Computed values

formula, space group, system, method, remark, result
orthorhombic-I ZrO2, -, mobile holes (h⁺), r2SCAN with spin–orbit coupling, -, Seebeck coefficient at 300 K (doping 1e+18 per cm³) 682 μV/K; Seebeck coefficient at 300 K (doping 1e+19 per cm³) 484 μV/K; Seebeck coefficient at 300 K (doping 1e+20 per cm³) 288 μV/K; Seebeck coefficient at 300 K (doping 1e+21 per cm³) 101 μV/K
Sr4Mg3F14, P-62m, electrons, HSE06 with spin–orbit coupling, -, Seebeck coefficient at 300 K (doping 1e+18 per cm³) -412 μV/K; Seebeck coefficient at 300 K (doping 1e+19 per cm³) -220 μV/K; Seebeck coefficient at 300 K (doping 1e+20 per cm³) -72 μV/K
Pd2BaP4, "I4/mmm, #139", mobile holes (h⁺), r2SCAN with spin–orbit coupling, "The undoped crystal's own electrons and holes change the coefficient by 10 μV/K or more up to 10²¹ per cm³ at 300 K, up to 10²¹ at 600 K and up to 10²¹ at 900 K, and the second set's often at heavier doping and lower temperature too. Those values hang on the overlap, and on giving electrons and holes the same relaxation time. r2SCAN can close a real gap. HSE06 gives these bands no gap", Seebeck coefficient at 300 K (doping 1e+18 per cm³) 23 μV/K; Seebeck coefficient at 300 K (doping 1e+19 per cm³) 23 μV/K; Seebeck coefficient at 300 K (doping 1e+20 per cm³) 22 μV/K; Seebeck coefficient at 300 K (doping 1e+21 per cm³) 18 μV/K
zinc-blende GaSb, F-43m, electrons, r2SCAN with spin–orbit coupling, "The undoped crystal's own electrons and holes change the coefficient by 10 μV/K or more up to 10¹⁸ per cm³ at 600 K and up to 10¹⁹ at 900 K, and the second set's often at heavier doping and lower temperature too. Those values hang on the gap, and on giving electrons and holes the same relaxation time. r2SCAN usually makes a gap too narrow. HSE06 gives these bands a gap of 0.66 eV", Seebeck coefficient at 300 K (doping 1e+18 per cm³) -143 μV/K; Seebeck coefficient at 300 K (doping 1e+19 per cm³) -164 μV/K; Seebeck coefficient at 300 K (doping 1e+20 per cm³) -78 μV/K